Computed values

Formula & Symmetry & Case & Theory & Remark & Result \\
\hline
cubic MoZn$_{7}$ & Fm$\bar{3}$m, No. 225 & at the r2SCAN equilibrium geometry & r2SCAN + Boltzmann transport with a constant mean free path & this method missed its lab check & apparent carrier density from the size of the mean Hall coefficient at 295 K 2.39 ×10²² cm⁻³; Hall mobility at 295 K per nm of mean free path 1.59 cm²/(V s) \\
amorphous SiO2 with 4.1 OH per nm² & - & aniline adsorbed, 1.45 nm² cell, gas at 10 Pa & transition-state theory on HSE06-D3(BJ)//r2SCAN+rVV10 & not checked against measurements; one patch of a glass that a learned potential made; the slab has a lower form & log10 of the equilibrium fractional coverage by the intact molecule, ignoring reactions (250 °C) -2.8 \\
amorphous InGaZnO_x (In/Ga/Zn molar ratio 2/1/3) & - & O atom (neighbours Zn at 1.95 Å (which has 4 O), Zn at 2.02 Å (4 O), In at 2.14 Å (5 O), In at 2.35 Å (5 O)), melt-quench model no. 2, without defects & HSE06 ΔSCF on r2SCAN geometries & not checked against measurements; a learned potential made the glass & core-level O 1s binding-energy shift (relative to its element's mean in the defect-free film) 0.36 eV \\
loss of neutral PF$_{3}$ from W(PF$_{3}$)$_{2}$⁻ to form W(PF$_{3}$)⁻ in the gas phase & - & - & ωB97M-V//ωB97X-D3(BJ) & not checked against measurements; a ground state's spin is unsure & dissociation energy at 0 K 2.06 eV \\